| Compound | Space group | System | Theory | Result | experiment |
|---|---|---|---|---|---|
| wurtzite-derived BeSiN$_{2}$ | - | under an applied pressure of 2.5 GPa | r2SCAN | lattice constant a 4.954 Å; lattice constant b 5.721 Å; lattice constant c 4.657 Å; density 3.277 g/cm³; mean distance to the nearest neighbour 1.737 Å; shortest distance from Be to its first shell of neighbours 1.753 Å | BeSiN2 (Pna21): a = 2.869, c = 4.668 Å (mean value; basic cell, superstructure ignored, on the paper's own axes); BeSiN2 (Pna21) at ambient pressure: density 3.24 g/cm³ (298 K, X-ray) |
| Ga7P2As5 | R3m | - | TASK | computed smallest direct gap 1.857 eV | - |
| PdCuO2 | C2/m | on the lattice of PdAgO2 | r2SCAN | mean distance to the nearest neighbour 1.945 Å; mean distance from the Cu site to its 2 nearest neighbours 1.921 Å | - |
| Sn2Ge7Si3 | P3m1 | +4.5% shear strain between [1-100] and [11-20] | PBEsol | energy relative to the unstrained cell 5.383 meV/atom; shear stress 1.450 GPa | - |
| Ca$_{2}$AsF | #59 | - | PBEsol | lowest optical phonon at the zone centre (negative if imaginary) 78.63 cm⁻¹ | - |
| PdInSb | Fmmm | - | MACE-MPA-0 (machine-learned potential) | lowest optical phonon at the zone centre (negative if imaginary) 36.41 cm⁻¹ | - |
| NbWS3Se | P3m1 | - | r²SCAN+D3(BJ) | bulk modulus 58 GPa | - |
| ordered Sn$_{0.3}$Si$_{0.7}$ | #119 | - | r2SCAN | volume 24.0 Å³ per atom | - |
| MgTaRu$_{2}$ | #225 | - | HSE06 | density of states within about 0.2 eV of the Fermi level 0.547 states/eV per atom; mean Fermi velocity 5.254 10⁵ m/s | - |
| Pt$_{2}$AgAu | #10 | - | HISS | volume 16.0 Å³ per atom | - |
| ordered HgSn$_{0.5}$Si$_{0.5}$As$_{2}$ | #121 | - | HSE06 | lowest optical phonon at the zone centre (negative if imaginary) 22.22 cm⁻¹ | - |
| Li2O | Fm-3m | - | GW (G0W0 from PBE) | computed smallest direct gap 7.848 eV | - |